r²SCAN+rVV10 run on cubic Ti₃Ag (space group #221) finished: density = 6.08 g/cm³, E_coh = 4.38 eV/atom, N(E_F) = 1.217 per eV per atom
r2SCAN meta-GGA run on monoclinic HfTa₉Nb₂C₆ (space group #8) finished: rigidity modulus = 139 GPa, Young's modulus (Y) = 354 GPa